## Sn2Nb2O7 [Fd-3m]
r2SCAN results
electrons per atom (filled shells, O 2p): 4.9
band centre from the valence band top (filled shells, O 2p): -4.47 eV

## MnAu3 [Pmmn, No. 59]
r2SCAN results
electrons per atom (filled shells, Mn 3d): 5.4
band centre from the Fermi level (filled shells, Mn 3d): -3.50 eV
electrons per atom (filled shells, Au 5d): 9.7
band centre from the Fermi level (filled shells, Au 5d): -4.68 eV

## RbTl2RuF8 [P2/m, No. 10]
r2SCAN results
electrons per atom (filled shells, Ru 4d): 5.2
band centre from the valence band top (filled shells, Ru 4d): -5.52 eV
electrons per atom (filled shells, F 2p): 5.5
band centre from the valence band top (filled shells, F 2p): -3.85 eV

## K3YTe2O9 [P63/mmc, No. 194]
r2SCAN results
electrons per atom (filled shells, K 3p): 6.0
band centre from the valence band top (filled shells, K 3p): -11.52 eV
electrons per atom (filled shells, Y 4d): 1.3
band centre from the valence band top (filled shells, Y 4d): -2.90 eV
electrons per atom (filled shells, Te 5s): 0.7
band centre from the valence band top (filled shells, Te 5s): -9.21 eV

## Ce2O2Te [I4/mmm, No. 139]
r2SCAN results
electrons per atom (filled shells, Ce 5d): 1.4
band centre from the valence band top (filled shells, Ce 5d): -4.91 eV
electrons per atom (filled shells, Ce 4f): 1.2
band centre from the valence band top (filled shells, Ce 4f): -0.69 eV
electrons per atom (filled shells, O 2p): 4.7
band centre from the valence band top (filled shells, O 2p): -5.00 eV

## C16H14O2S [P-1]
r2SCAN+rVV10 results
electrons per atom (filled shells, S 3p): 2.8
band centre from the valence band top (filled shells, S 3p): -5.07 eV

## Sc3HfZr4N8 [R-3m]
r2SCAN results
electrons per atom (filled shells, Sc 3d): 1.5
band centre from the Fermi level (filled shells, Sc 3d): -4.10 eV
electrons per atom (filled shells, Hf 5d): 2.3
band centre from the Fermi level (filled shells, Hf 5d): -4.70 eV
electrons per atom (filled shells, Zr 4d): 2.4
band centre from the Fermi level (filled shells, Zr 4d): -4.32 eV

## Ca2Au3Zn5 [P-4m2, No. 115]
r2SCAN results
electrons per atom (filled shells, Au 5d): 9.8
band centre from the Fermi level (filled shells, Au 5d): -4.83 eV
electrons per atom (filled shells, Zn 3d): 10
band centre from the Fermi level (filled shells, Zn 3d): -7.50 eV

## Zr6Sb2As [Amm2, No. 38]
r2SCAN results
electrons per atom (filled shells, As 4s): 1.4
band centre from the Fermi level (filled shells, As 4s): -12.29 eV
electrons per atom (filled shells, As 4p): 3.6
band centre from the Fermi level (filled shells, As 4p): -4.48 eV

## ScAuAs2 [P4/nmm, No. 129]
r2SCAN results
electrons per atom (filled shells, As 4p): 3.7
band centre from the Fermi level (filled shells, As 4p): -3.23 eV

## Sc4Pt7Ga6 [Im-3m, No. 229]
r2SCAN results
electrons per atom (filled shells, Ga 4p): 2.4
band centre from the Fermi level (filled shells, Ga 4p): -3.47 eV

## WFeNi2 [I4/mmm, No. 139]
r2SCAN results
electrons per atom (filled shells, W 5d): 5.1
band centre from the Fermi level (filled shells, W 5d): -3.54 eV
electrons per atom (filled shells, Fe 3d): 6.7
band centre from the Fermi level (filled shells, Fe 3d): -3.10 eV
electrons per atom (filled shells, Ni 3d): 8.8
band centre from the Fermi level (filled shells, Ni 3d): -2.62 eV